(BBrCl2)(BCl3) in No. 6 | r2SCAN+rVV10 | valence-band separation Ev1 − Ev2: 0.36 eV
Li4MgN3H3 in No. 44 | DFT-r2SCAN | valence-band separation Ev1 − Ev2: 0.25 eV
Ca3Ag2Br8 in C2/m | r2SCAN+rVV10 | valence-band separation Ev1 − Ev2: 0.00 eV
Hf15SiO32 in No. 1 | DFT-r2SCAN | valence-band separation Ev1 − Ev2: 0.07 eV
K2Pa2O5F2 in No. 139 | DFT-r2SCAN | valence-band separation Ev1 − Ev2: 0.00 eV
C8H12CaN2O8 in No. 14 | r2SCAN+rVV10 | valence-band separation Ev1 − Ev2: 0.00 eV
HgCoNpO6 in No. 163 | r2SCAN+U | valence-band separation Ev1 − Ev2: 0.00 eV
NaY3F10 in No. 225 | DFT-r2SCAN | valence-band separation Ev1 − Ev2: 0.00 eV
NaAs in P21/c | DFT-r2SCAN | valence-band separation Ev1 − Ev2: 0.10 eV
RbCeScSe5 in No. 63 | r2SCAN+rVV10 | valence-band separation Ev1 − Ev2: 0.23 eV
ScGaAl2S6 in No. 15 | DFT-r2SCAN | valence-band separation Ev1 − Ev2: 0.21 eV
Zn2Ge3O8 in No. 212 | DFT-r2SCAN | valence-band separation Ev1 − Ev2: 0.00 eV